Computed values

compound & system & functional & remark & result \\
\hline
amorphous Si3N4 & Br_{N} defect, mean over sites & HSE06 & this method missed its lab check in oxides; a learned potential made the glass; only 2 of 6 sites gave a value & vertical level above valence band (charge 0 to -1) 4.06 eV; vertical level below conduction band (charge 0 to -1) -0.03 eV; vertical level above valence band (charge -1 to 0) 1.62 eV; vertical level below conduction band (charge -1 to 0) 2.69 eV \\
amorphous aluminum-oxygen (40 at.% Al and 60 at.% O) & S_{O} defect, mean over sites & HSE06 & this method missed its lab check; a learned potential made the glass & vertical level above valence band (charge +2 to +1) 4.93 eV; vertical level below conduction band (charge +2 to +1) 0.53 eV; vertical level above valence band (charge +1 to 0) 2.98 eV; vertical level below conduction band (charge +1 to 0) 2.48 eV \\
amorphous Ta2O5 & H on O's site, mean over sites & HSE06 & this method missed its lab check; a learned potential made the glass; only 3 of 6 sites gave a value & vertical level above valence band (charge -1 to 0) 3.76 eV; vertical level below conduction band (charge -1 to 0) 1.18 eV \\
amorphous aluminum-hafnium-oxygen (25 at.% Al, 12.5 at.% Hf and 62.5 at.% O) & In_{Al} defect, mean over sites & HSE06 & this method missed its lab check; a learned potential made the glass & vertical level above valence band (charge -1 to 0) 2.70 eV; vertical level below conduction band (charge -1 to 0) 3.03 eV; vertical level above valence band (charge -1 to -2) 5.55 eV; vertical level below conduction band (charge -1 to -2) 0.18 eV; vertical level above valence band (charge -2 to -1) 2.29 eV; vertical level below conduction band (charge -2 to -1) 3.44 eV \\